Calculated properties

## silver lithium aluminum telluride (AgLiAl2Te4) (#82)
HSE06 results
remark: doubtful: it includes the strain energy of another functional's geometry
ΔHf: -0.67 eV atom⁻¹

## ScSeCl (#59)
MS1 results
remark: doubtful: it includes the strain energy of another functional's geometry
ΔHf: -2.02 eV atom⁻¹

## Y4Sb3Se (#25)
HSE06 results
remark: doubtful: it includes the strain energy of another functional's geometry
ΔHf: -1.48 eV atom⁻¹

## Nb-W-Co-Ag compound Nb2WCo4Ag (#47)
PET-OMat-S (machine-learned potential) results
ΔHf: 0.16 eV atom⁻¹

## Mg-Sc-Sn compound MgScSn6 (#123)
HSE06 results
remark: doubtful: it includes the strain energy of another functional's geometry
ΔHf: -0.11 eV atom⁻¹

## Ti2V2CN3 (#65)
BLYP results
remark: doubtful: it includes the strain energy of another functional's geometry
ΔHf: -1.17 eV atom⁻¹

## V-W-Al compound VWAl (#156)
MACE-MPA-0 (machine-learned potential) results
ΔHf: -0.11 eV atom⁻¹

## Sn2GeO3 (#15)
r2SCAN results
ΔHf: -0.96 eV atom⁻¹